Calculated properties

Compound; Case; Method; Remark; ΔE_seg from a substitutional site in bulk TiSi2 (negative = attractive) [eV]
S substituting for Ti at the coincidence interface of C54 TiSi2(001) with bcc Ta(110); substituting for Ti 0.8 Å from the interface plane, one solute atom per 1.18 nm², matched at 6:15 surface cells, rotated by 10.7°, Ta strained by 1.6% and 0.2%, with a the shortest axis and c the longest; r²SCAN; "not checked against measurements; an idealized interface, with no sites tried inside the Ta; the solute relaxes over 1 Å off that site"; -2.45